{"formula": "RuCo2Al", "case": "film, in (110) orientation,, ≈8 Å thick, Al → Ga substitution at the outermost Al sites", "xc": "PBEsol+DMFT", "largest screened d-shell local moment in the paramagnetic phase [μ_B]": 1.025, "max. d-shell μ_inst [μ_B]": 1.635, "effective mass enhancement": 2.645}
{"formula": "MgVI4", "sg": "P2/m", "case": "sheet, 2 layers", "xc": "PBEsol+DMFT", "largest screened d-shell local moment in the paramagnetic phase [μ_B]": 3.022, "max. d-shell μ_inst [μ_B]": 3.110}
{"formula": "Ti4CoAg3", "sg": "P4/mmm, tetragonal", "xc": "PBEsol+DMFT", "largest screened d-shell local moment in the paramagnetic phase [μ_B]": 0.590, "max. d-shell μ_inst [μ_B]": 1.785, "effective mass enhancement": 1.501}
{"formula": "MnRhIrSi", "sg": "F-43m, cubic", "xc": "PBEsol+DMFT", "largest screened d-shell local moment in the paramagnetic phase [μ_B]": 3.795, "max. d-shell μ_inst [μ_B]": 3.915}
{"formula": "AlB2-type VB2", "xc": "PBEsol+DMFT", "largest screened d-shell local moment in the paramagnetic phase [μ_B]": 0.111, "max. d-shell μ_inst [μ_B]": 1.762, "effective mass enhancement": 1.186}
{"formula": "Nb4N5", "sg": "I4/m", "xc": "PBEsol+DMFT", "largest screened d-shell local moment in the paramagnetic phase [μ_B]": 0.066, "max. d-shell μ_inst [μ_B]": 1.551}
{"formula": "Zr6PdIn", "sg": "Pm-3, cubic", "xc": "PBEsol+DMFT", "largest screened d-shell local moment in the paramagnetic phase [μ_B]": 0.019, "max. d-shell μ_inst [μ_B]": 0.830}
{"formula": "D019 MoCo3", "xc": "PBEsol+DMFT", "largest screened d-shell local moment in the paramagnetic phase [μ_B]": 0.227, "max. d-shell μ_inst [μ_B]": 1.766}
{"formula": "Ta3WMo2", "sg": "P4/mmm", "case": "(110) surface, 4.5 Å film", "xc": "PBEsol+DMFT", "largest screened d-shell local moment in the paramagnetic phase [μ_B]": 0.170, "max. d-shell μ_inst [μ_B]": 1.782, "effective mass enhancement": 1.072}
{"formula": "full-Heusler Co2MnGa", "xc": "PBEsol+DMFT", "largest screened d-shell local moment in the paramagnetic phase [μ_B]": 3.295, "max. d-shell μ_inst [μ_B]": 3.506}
{"formula": "Co3Al2Si", "sg": "P4/mmm", "case": "Ga substituting for Al, 1 in 8", "xc": "PBEsol+DMFT", "largest screened d-shell local moment in the paramagnetic phase [μ_B]": 0.271, "max. d-shell μ_inst [μ_B]": 1.330}
{"formula": "RhPtGe", "sg": "F-43m, cubic", "xc": "PBEsol+DMFT", "largest screened d-shell local moment in the paramagnetic phase [μ_B]": 0.045, "max. d-shell μ_inst [μ_B]": 1.176, "effective mass enhancement": 1.074}